Compound, Case, Method, Remark, Bader charge of the reacting Ru atom at the transition state [e], Bader charge of the reacting C atom at the transition state [e], Bader charge of the reacting H atom at the transition state [e]
bare Ru(0001), "reaction Ta(NtBu)(NMe2)3 → C10H26N4Ta* + H* (by C-H scission; Ta(NtBu)(NMe2)3 = (tert-butylimido)tris(dimethylamido)tantalum), 1.01 nm² cell", r2SCAN+rVV10, crowded by its periodic images, 0.03, 0.22, -0.03